Calculated properties

Within DFT (r2SCAN), an In atom (bonded to 5 O; 3.98 Å from the defect) at an O vacancy (charge 0; the missing O was bonded to 1 In, 1 Ga and 1 Zn; nearest metals Zn at 1.4 Å, Ga at 1.7 Å, In at 1.9 Å, Zn at 2.8 Å and Zn at 3.4 Å) in amorphous InGaZnO4 with a low mass density of 5.53 g cm⁻³ (remark: not checked against measurements; a learned potential made the glass; with the core hole its sign may differ) is found to have an initial-state In 1s core-level binding energy shift relative to the In average in the defect-free film of 0.16 eV and an initial-state In 1s core-level binding energy shift relative to the same atom in the defect-free structure of -0.01 eV.
Within harmonic transition-state theory on optB88-vdW//rev-vdW-DF2, the reaction Mo((CH3)3CN)2(N(CH3)2)2* → Mo((CH3)3CN)(N(CH3)2)2* + (CH3)3CN* on Mo(110) precovered with 1.7 N(CH3)2 per nm² (supercell area of 1.75 nm²) (remark: the same calculation in rev-vdW-DF2 missed its lab check on clean surfaces' barriers; may be too fast, as any rise to the separated fragments isn't counted) is found to have a log10(k_f/s⁻¹) at 200 °C of 11.1, a log10(k_f/s⁻¹) at 300 °C of 11.5, a log10(k_f/s⁻¹) at 400 °C of 11.7 and a log10(reaction probability per collision from the gas) at 300 °C, site blocking by the layer ignored of 0.0.
Within DD-RSH-CAM, Fe on In's site in bixbyite In2O3 (Ia-3) (on the 8a site with 6 O neighbours at a mean 2.18 Å) (remark: this charge state isn't settled) is found to have a shortest Fe–O bond length, q = +3 of 1.97 Å, a distance of the Fe atom from the lattice site, charge +3 of 0.19 Å, a shortest Fe–O bond length, q = +1 of 1.97 Å, a distance of the Fe atom from the lattice site, charge +1 of 0.14 Å, a shortest Fe–O bond length, q = 0 of 2.08 Å and a distance of the Fe atom from the lattice site, charge 0 of 0.00 Å.
Within r2SCAN with HSE06 band edges, Cl_{O} in wurtzite beryllium oxide (P63mc, No. 186) (remark: this method missed its lab check) is found to have a highest stable charge state of 1 e and a lowest stable charge state q of -1 e.
Within DFT (r2SCAN), a Zn atom (neighbours O at 1.94, 1.96 and 1.98 Å; nearest metal Ga at 2.80 Å; 1.84 Å from the defect) at an O vacancy (charge +1; the missing O was bonded to 1 Ga and 3 Zn; nearest metals Ga at 1.7 Å, Zn at 1.8 Å, Zn at 2.8 Å, Zn at 2.8 Å and Zn at 3.1 Å) in amorphous Ga-Zn oxide (Ga:Zn = 1:5) (remark: a learned potential made the glass; this form is never the stable one in HSE06) is found to have a s-like net spin within the atom's PAW radius of 0.022 electrons, a p component of the local spin magnetization in the PAW sphere of 0.042 electrons and an atomic d spin population ρ_d within the PAW radius of 0.022 electrons.
Within r2SCAN ΔSCF on r2SCAN+rVV10 geometries, an N atom (bonded to 2 C, and to Si of the surface) of intact adsorbed pyridine on dimerized Si(100) (2×1) with a monolayer of F, one on each dimer atom (areal coverage of 0.85 per square nanometer) (remark: at best metastable, as a reacted form is lower; less sure, as electrons probably drifted into a level that the hole pulls down) is found to have a N 1s binding energy (referenced to the vacuum level of the adsorbate-free surface, calibrated to one measured line) of 406.68 eV.
A surface O atom (bonded to 4 Al; level with the adsorbate-free surface's top heavy atom) beside reacted NF3 (split into NO (with O from the slab, with no bond to the surface) and 3 × F (on Al)) on clean (0001) face of Al2O3 in the alpha phase (areal coverage of 0.73 per square nanometer) was studied in HSE06 ΔSCF on r2SCAN+rVV10 geometries (remark: its lab check passed, but had no case like this; other products may be lower), where its O 1s binding energy (referenced to the vacuum level of the adsorbate-free surface, calibrated to one measured line) equals 536.63 eV and its oxygen 1s core-electron binding energy shift (ΔCEBE) from the same level in the substrate equals 1.39 eV.
Within HSE06 on r2SCAN geometries, an O atom (bonded to 1 In, 1 Ga and 1 Zn; to 1 In, 1 Ga and 2 Zn without the defect; 2.57 Å from the defect) at an O vacancy holding one H (charge -1; as H on metal; the missing O was bonded to 2 In and 2 Zn; nearest metals Zn at 1.5 Å, In at 2.1 Å, In at 2.2 Å, Zn at 2.4 Å and In at 3.4 Å) in amorphous In-Ga-Zn oxide (In:Ga:Zn = 2:1:1) (remark: such values missed their lab check; a learned potential made the glass; it may ionize in a larger cell; metals trap two of the electrons, and in HSE06 such forms are almost never as stable as charge +1) is found to have a C_Q (e²qQ/h) of ¹⁷O of 5.93 MHz.
Within r2SCAN ΔSCF on r2SCAN+rVV10 geometries, a C atom (in C3H5O2; bonded to 2 H and 2 C) of reacted EtCOOH (split into C3H5O2 (on Si) and H (on O)) on dried amorphous SiO2, with strained, exposed Si and 1.4 free OH per nm² (coverage 0.69 per nm²) (remark: its lab check passed, but had no case like this; one small patch, and a learned potential made the glass; the surface is metastable, as it has a lower form; other products may be lower) is found to have a C 1s binding energy (referenced to the vacuum level of the adsorbate-free surface, calibrated to one measured line) of 291.46 eV.
An O atom (neighbours Zn at 1.94 Å (which has 4 O), In at 2.13 Å (5 O), In at 2.27 Å (4 O), In at 2.38 Å (5 O); 3.78 Å from the defect) at an O vacancy (charge 0; the missing O was bonded to 2 In and 1 Ga; nearest metals In at 2.0 Å, In at 2.4 Å, Ga at 2.6 Å, Zn at 3.1 Å and In at 3.8 Å) in amorphous In-Ga-Zn oxide (In:Ga:Zn = 1:1:2) was studied in r2SCAN with a full core hole (remark: such values missed their lab check; a learned potential made the glass), where its change in oxygen K-edge X-ray absorption onset energy from that of the same atom without the defect equals 0.04 eV and its change in oxygen K-edge X-ray absorption centroid energy from that of the same atom without the defect equals -0.01 eV.
The reaction HfI4 → HfI3* + I* at a full inhibitor layer of (dimethylamino)trimethylsilane (bound by SiMe3(NMe2) → SiC5H14N* + ½ H2; 2.0 per nm²) on bare W(110) (1.48 nm² cell) was studied in r2SCAN+rVV10 (remark: the inhibitors move aside, over an unknown barrier), where its q_B(reacting Hf, TS) from Bader charge analysis equals 1.47 e and its q_B(reacting I, TS) from Bader charge analysis equals -0.46 e.
Within scalar-relativistic MP2, a neutral Kr atom interacting with a second neutral Kr atom in vacuum (lowest potential curve found, separated-atom asymptote set to zero) (remark: the same calculation in r2SCAN missed its lab check on noble gases' repulsion below 80 eV) is found to have a V(r = 1.2 Å) of 90.08 eV, a V(r = 1.3 Å) of 64.28 eV, a V(r = 1.4 Å) of 47.33 eV, a V(r = 1.5 Å) of 35.89 eV, a V(r = 1.6 Å) of 27.37 eV and a V(r = 1.8 Å) of 15.40 eV.